DFT results

crystal & symmetry & functional & remark & S-wave velocity of the polycrystalline material [km/s] & elastic Debye temperature θD [K] \\
\hline
Sc5SbP3Se & Cm, no. 8 & PET-OMat-S (machine-learned potential) & - & 3.534 & 426.5 \\
HgPb2Br4 & C2/m, no. 12 & PBEsol & - & 0.878 & 87.95 \\
Mn6Fe6CoNi2 & Cm, no. 8 & MACE-MPA-0 (machine-learned potential) & - & 2.974 & 443.0 \\
Sc8Ag3AuHg2Al2 & Cm & PET-MAD-S 1.6 (machine-learned potential) & - & 2.361 & 288.1 \\
W2Fe3P & P63/mmc & PBEsol & - & 2.876 & 423.3 \\
CaCu2GeSe4 & I-42m, no. 121 & PBEsol & doubtful: two programs disagree under PBEsol & 1.396 & 164.8 \\
SrMnNiAs2 & I-4m2 & PBEsol & - & 2.162 & 272.5 \\
Mg5BeNiO8 & Immm & HSE12 & - & 5.232 & 828.6 \\
La3UAs4 & Pm-3m, no. 221 & SevenNet-0 (machine-learned potential) & - & 2.027 & 221.4 \\
ordered Mg0.5Hg0.5S & Cm, no. 8 & PBEsol & - & 1.975 & 236.6 \\
Pt5Te & C2/m, no. 12 & PBEsol & - & 1.415 & 189.3 \\
TiNiAl3 & Cmcm, no. 63 & MACE-MPA-0 (machine-learned potential) & doubtful: it relaxed to a cell whose proportions differ from the given one's by over 8% & 3.097 & 423.1 \\
Ta11TiSn2Pb2 & C2 & SevenNet-0 (machine-learned potential) & - & 1.696 & 213.4 \\
MnFeCo4Ni8 & Cm, no. 8 & PET-OMat-S (machine-learned potential) & - & 3.212 & 479.6 \\
LaCoBC & Cc, no. 9 & MACE-MPA-0 (machine-learned potential) & - & 2.959 & 409.3 \\
Mg3ZnLa4Sn4 & C2/m & PET-OMat-S (machine-learned potential) & - & 2.345 & 253.7 \\
Mg2Nb2O7 & C2/m, no. 12 & PBEsol & - & 2.923 & 411.7 \\
AgAlSiTe3Se & P1, no. 1 & PBEsol & - & 1.903 & 206.9 \\
Zn6S2TeSe3 & P1, no. 1 & PET-MAD-S 1.6 (machine-learned potential) & - & 2.438 & 286.8 \\
Bi4YIn3O12 & P1, no. 1 & MACE-MPA-0 (machine-learned potential) & - & 2.253 & 303.8 \\
Sc4CoCu3 & P4/mmm, no. 123 & PBEsol & - & 2.836 & 374.4 \\
Ti3Au3Zn3AlGa2 & P-1, no. 2 & r2SCAN & - & 2.519 & 335.1 \\
ordered Al0.25Ga0.75P0.5Sb0.5 & Pm, no. 6 & r2SCAN & - & 3.020 & 344.5 \\
Rh4Bi3PS4 & R3, no. 146 & MACE-MPA-0+D3(BJ) (machine-learned potential) & - & 2.543 & 321.2 \\